Computed values

Q: What does DFT (PBEsol) give for a neutral In antisite on the Sc site (12-fold site) in Sc5InAl2 (I4/mcm) (vs. pure elements, 32 atoms/cell)?
A: The ΔEf is 0.3 eV.

Q: What does rVV10 give for a neutral missing Te atom (site 1 of 4) in AsTe2 (P2_1) (36-atom simulation cell, As-rich chemical potentials)?
A: The ΔEf is 1.0 eV.

Q: What does optB86b-vdW give for a neutral S antisite on the Se site (site 5 of 6) in TaSn3S2Se6 (P3m1) (vs. pure elements, 36 atoms/cell) (remark: doubtful: it includes the strain energy of another functional's geometry)?
A: The ΔEf is -0.4 eV.

Q: What does DFT-LDA give for a neutral Ga interstitial in InGa3Al2N6 (C222) (24-atom cell, from the pure elements) (remark: doubtful: it includes the strain energy of another functional's geometry)?
A: The ΔEf is 7.3 eV.

Q: What does PET-OMAD-S (machine-learned potential) give for a neutral Nb antisite on the W site (next to 4 Nb and 4 W) in Nb3W4 (R-3m) (28-atom simulation cell, W-rich chemical potentials)?
A: The ΔEf is 0.2 eV.

Task: estimate the DFT (PBEsol) result for a neutral missing La atom in Mg4LaCu (P-62m) (vs. pure elements, 54 atoms/cell).
Answer: ΔEf 2.6 eV

Q: What does DFT (PBEsol) give for the neutral Ni self-interstitial in TiMoNi4Si9 (Cm) (vs. pure elements, 45 atoms/cell)?
A: The ΔEf is -0.8 eV.

Task: estimate the HSE06 hybrid DFT result for a neutral missing Ge atom (site 3 of 4) in Y4Ge7 (P2_1) (44-atom simulation cell, Y-rich chemical potentials) (remark: doubtful: it includes the strain energy of another functional's geometry).
Answer: ΔEf -1.1 eV

Task: estimate the DFT (PBEsol) result for a neutral missing Br atom (4-fold site) in Na2CdBr4 (Cmmm) (vs. pure elements, 28 atoms/cell).
Answer: ΔEf 3.3 eV

Q: What does r2SCAN+SOC give for a neutral missing Bi atom (6-fold site) in Li4Ba3Bi4 (C2/m) (vs. pure elements, 33 atoms/cell) (remark: doubtful: it includes the strain energy of another functional's geometry)?
A: The ΔEf is 2.9 eV.

Q: What does optPBE-vdW give for a neutral N antisite on the C site (site 2 of 2) in Ta4WC2N3 (Cm) (vs. pure elements, 30 atoms/cell) (remark: doubtful: it includes the strain energy of another functional's geometry)?
A: The ΔEf is -1.8 eV.

Q: What does DFT-LDA give for a neutral missing As atom (site 2 of 3) in In3Ga4As7 (R3) (vs. pure elements, 28 atoms/cell) (remark: doubtful: it includes the strain energy of another functional's geometry)?
A: The ΔEf is 3.5 eV.